Computed values

In6N5P (P3m1), +1.6% biaxial strain in the (0001) plane, other dimensions held
functional: LAK
D(E) averaged from about 0.4 eV below to about 0.4 eV above EF: 0.051 states/eV per atom

tetragonal PbAs2Sb2O9 (#139), external pressure of 2.5 GPa
functional: GGA-PBE
remark: doubtful
D(E) averaged from about 0.4 eV below to about 0.4 eV above EF: 0.085 states/eV per atom

tetragonal RuCoAl2 (#123), ordered P4/mmm structure with 33% unlike-atom pairs
functional: rSCAN
D(E) averaged from about 0.4 eV below to about 0.4 eV above EF: 0.492 states/eV per atom

trigonal Nb5TiC3B3 (#156), external pressure of 7.5 GPa
functional: GGA-PBE
D(E) averaged from about 0.4 eV below to about 0.4 eV above EF: 0.348 states/eV per atom